formula; symmetry; system; theory; remark; top zone-centre optical mode [cm^-1]
GdCo2Ge2; I4/mmm; on the lattice of NpCo2Ge2; PBEsol; without LO-TO splitting; 314
orthorhombic ZnCa2Te3; Immm, No. 71; -; PET-OMAD-S (machine-learned potential); without LO-TO splitting; 191
triclinic LiB3S5; P1, No. 1; -; PET-OMat-S (machine-learned potential); without LO-TO splitting; 946
tetragonal Ba6SiGeO2; P4/mmm, No. 123; -; SevenNet-l3i5 (machine-learned potential); without LO-TO splitting; 254